Q: What does LDA (VWN) give for α-Co(0001) surface (space group P63/mmc, No. 194) (15.9 Å slab)?
A: The DOS near E_F (about ±0.2 eV) is 0.900 states/eV per atom, the spin polarization near the Fermi level is -61.65 % and the highest spin magnetic moment among all atomic sites is 1.699 μ_B.

Q: What does DFT (LDA) give for the (110) surface of AlCu (space group P4/mmm) (7.9 Å film) (remark: doubtful: it includes the strain energy of another functional's geometry)?
A: The specific surface energy is 1.7 J m⁻².

Task: estimate the DFT (PBE) result for the (100) surface of TiAg (space group P4/nmm) (5.7 Å film).
Answer: WF 3.7 eV

Q: What does DFT (r2SCAN) give for a neutral O vacancy (site 2 of 8) in triclinic ordered Si0.75Ge0.25O2 (space group P1, No. 1) (24-atom cell, chemical potentials of the pure elements) (remark: doubtful)?
A: The formation energy is 4.5 eV.

Q: What does DFT (PBE) give for ferroelectric orthorhombic ZrO2?
A: The calculated bandgap is 3.8 eV.
Measurements on ZrO2 (phase not stated) find a band gap of 5.7 eV (approximate).

Q: What does PET-OMat-S+D3(BJ) (machine-learned potential) give for MoSeTe (space group P-3m1)?
A: The average volume per atom is 22 Å³ per atom.

Task: estimate the DFT (r2SCAN) result for cubic FeAg3 (space group Pm-3m, No. 221) (remark: not the ground state).
Answer: total magnetic moment per atom 0.8 μB/atom

Task: estimate the DFT (PBEsol) result for a neutral Zn vacancy (site 1 of 3) in monoclinic MgCd3Zn4O8 (space group Cm, No. 8) (32-atom simulation cell).
Answer: mean outward relaxation of the nearest neighbours around the defect 0.222 angstrom and max. displacement of host atoms 0.276 angstrom

Q: What does DFT (PBEsol) give for tetragonal HfGeSi4N8 (space group I-4, No. 82)?
A: The theoretical density is 5.228 g/cc, the average nearest-neighbor distance is 1.772 angstrom, the unit-cell parameter a is 6.764 angstrom, the c is 6.602 angstrom, the average distance from Ge to its 4 nearest neighbors is 1.904 angstrom and the average distance from Hf to its 4 nearest neighbors is 2.005 angstrom.

Q: What does DFT (PBEsol) give for Ta2NbWAl12 (space group Pmmm)?
A: The unit-cell parameter a is 3.832 angstrom, the b is 7.611 angstrom and the c is 8.451 angstrom.

Task: estimate the SCAN result for Hf replacing vanadium in cubic VGe3 (space group Pm-3n, No. 223) (25% Hf doping).
Answer: DOS near E_F (about ±0.4 eV) 0.516 states/eV per atom, spin polarization near the Fermi level -2.18 %, M_tot per cell 7.012 μ_B and highest spin magnetic moment among all atomic sites 2.043 μ_B

Task: estimate the HSE06@PBE result for an ultrathin sheet of monoclinic Cd2ZnCl6 (space group C2/m, No. 12) (2-layer slab).
Answer: ionization potential (IP) 8.9 eV

Q: What does SCAN give for a neutral Re interstitial in hcp Re (space group P63/mmc, No. 194) (36-atom cell, chemical potentials of the pure elements) (remark: doubtful: it includes the strain energy of another functional's geometry)?
A: The formation energy is 7.6 eV.

Q: What does DFT (r2SCAN) give for triclinic MgZn3Ge2Si2N8 (space group P1, No. 1)?
A: The average volume per atom is 11 Å³ per atom.

Task: estimate the DFT (PBE) result for Ga replacing Si in beta-Y2Si2O7 (space group C2/m, No. 12) (25% Ga doping).
Answer: M_tot per cell 0.999 μ_B and highest spin magnetic moment among all atomic sites 0.223 μ_B

Task: estimate the DFT (PBEsol) result for PbSnSe2 (space group R-3m).
Answer: E_form -0.5 eV atom⁻¹